First-principles data

crystal & symmetry & case & method & result & expt. \\
\hline
In2B4PSb5 & Cm, monoclinic & - & PET-OMat-S (machine-learned potential) & G_VRH 37.57 GPa; polycrystalline Young's modulus (Hill) 95.01 GPa; Hill-averaged Poisson ratio 0.265; empirically estimated Vickers hardness 5.672 GPa; isotropic aggregate VP 4.520 km s⁻¹; speed of sound (shear waves, polycrystal) 2.557 km s⁻¹ & - \\
AlB2-type MoB2 & - & -1% uniaxial strain along [1-100] & LDA & theoretical band-gap energy 0.0 eV & unstrained MoB2 (hexagonal, P6/mmm): band gap = 0 eV (metallic, no gap) \\
C6Cl6 & P21/c, monoclinic & - & r2SCAN+D3(BJ) & theoretical minimum direct energy gap 3.661 eV & - \\
ordered Sn0.5Si2.5N4 & I-4, tetragonal & - & GFN1-xTB (tight binding) & theoretical minimum direct energy gap 2.785 eV & - \\
ordered Cs2PdTe1.5Se0.5 & Cmc21, orthorhombic & Cm order with 50% unlike pairs & r²SCAN & ΔHf -1.0 eV/atom & - \\
ScAgNiGa & P63mc & - & HSE06 & theoretical band-gap energy 0.0 eV & - \\
α-SrSiO3 & - & -1.5% biaxial strain in the (010) plane, other dimensions held & r²SCAN & electron effective mass 0.47 m_0 & - \\
PbZn5Te6 & P3m1 & - & r²SCAN & theoretical minimum direct energy gap 1.408 eV & - \\